Q: What does r2SCAN give for CmNiSnH2 (No. 194)?
A: The volume is 13.7 Å³/atom.